DFT results

α-cristobalite SiO2(101) with a single-silanol density of 4.9 nm⁻², reaction O-W(NtBu)2(NMe2)* + H → O-W(NtBu)2(NMeCH2)* + H2 (hydrogen abstraction by a radical; following O-H* + W(NtBu)2(NMe2)2 → O-W(NtBu)2(NMe2)* + HNMe2; the grafted W is bonded to one O of the surface), 1.63 nm² supercell by HSE06-D3(BJ)//r2SCAN+rVV10 (remark: not checked against measurements) → barrier height ΔE‡ referenced to the adsorbed reactant state 0.07 eV, E_TS relative to the separated reactants 0.13 eV, backward activation energy from the adsorbed product complex 0.66 eV, maximum rise in energy from any state to a later one on the full reaction and desorption profile 0.13 eV
polar orthorhombic (Pca21) HfO2 with In on 6.25% of the cation sites and compensating vacancies on 1.56% of the O sites, (111) film at +2% biaxial strain, one quasi-random Hf30In2O63 cell, uniform polarization reversal with the polar and spacer layers swapping roles by r2SCAN+rVV10 (remark: not checked against measurements) → relative energy of the reversed state (initial state = 0, dopants not redistributed) 3.3 meV per formula unit, half of the polarisation reversal 2P_s along the c-axis 45.3 μC/cm², spontaneous polarisation normal to the film surface, P_s,⊥ 25.8 μC/cm²